Simulation summary

crystal optics for second-harmonic generation (r2SCAN's bands, shifted to HSE06's gap) run on Li5Ti3Ge2B5O20 (C2), wavelength: 1064 finished: optical anisotropy Δn (1064 nm) = 0.005
r²SCAN run on Lu4N3 (Pm-3m, No. 221) finished: crystal density = 11.61 g/cc, energy above the convex hull of competing phases = 115 meV atom⁻¹, E_coh per atom = 6.18 eV atom⁻¹, density of states at the Fermi level = 0.38 per eV per atom
r2SCAN+rVV10 run on Li2Bi (Cmcm, No. 63) finished: spectral width of the hyperbolic region = 2.07 eV, metric chroma (C*) = 11, L* = 73, CIE a* = 2, CIELAB yellow-blue coordinate b* = 10, minimum plasma energy over polarizations = 0.91 eV
r²SCAN run on V2BS (P6_3/mmc, No. 194) finished: formation energy = -0.83 eV atom⁻¹